Simulation summary

We ran DFT (r2SCAN) on Pt$_2$Ni$_3$B$_2$ (space group C2/m) (at a pressure of 3 GPa) and found that its power reflection coefficient at 589 nm is 59.10 %, its refractive index at 589 nm is 2.555, its extinction coefficient κ (λ = 589 nm) is 3.514, its refractive index at 193 nm is 1.846 and its extinction coefficient κ (λ = 193 nm) is 1.664.
We ran PET-OMat-S (machine-learned potential) on V$_5$Ge$_3$ (space group P6$_3$/mcm) (-2% axial strain in the [1$\bar{1}$00] direction) and found that its energy relative to the unstrained structure is 2.157 meV/atom and its uniaxial stress σ (positive in tension) is -2.501 GPa.